HSE06+D3(BJ) run on rhombohedral Te3Se5O18 [No. 146] (remark: doubtful: it includes the strain energy of another functional's geometry) finished: energy of mixing from Te4O9 and Se4O9 in the R-3 structure = 47.75 meV/atom